Calculations on a surface Ti atom (bonded to 5 N, and to F of the adsorbate; 0.1 Å above the adsorbate-free surface's top heavy atom; one of 2 alike) beside reacted F2 (split into 2 × F (on Ti)) on pristine TiN (100) facet (surface coverage 0.86 nm⁻²) with r2SCAN+rVV10 (remark: other products may be lower) yield a min. Ti-N bond distance of 2.13 angstrom, a Ti-N bond length (max) of 2.27 angstrom and a Ti–F bond length to the adsorbate of 1.80 angstrom.